DFT results

Au2GeSe3 (Cc) by GGA-PBEsol → average volume per atom 23.6 Å3/atom
Re5Ni (P4/mmm), on the lattice of Mn5Ni by r2SCAN meta-GGA → D(E) averaged from about 0.2 eV below to about 0.2 eV above EF 0.654 states/eV per atom
MgCu4P2 (R-3m) by HSE06 hybrid DFT (remark: doubtful: it includes the strain energy of another functional's geometry) → enthalpy of formation -0.24 eV/atom
ordered Sr0.5Ca0.5O (P-3m1) by MACE-MPA-0 (machine-learned potential) → enthalpy of formation -2.85 eV/atom
Li9BiSb2 (Immm) by HSE06 hybrid DFT (remark: doubtful) → electron effective mass m* 0.34 mₑ
LiCuCl3 (Cmc21) by rev-vdW-DF2 → maximum atom-resolved spin moment 0.492 μB
YNi3Si2 (P6/mmm) by HSE06 hybrid DFT → average volume per atom 13.7 Å3/atom
Au3In2 (R-3m) by r2SCAN meta-GGA → average volume per atom 22.3 Å3/atom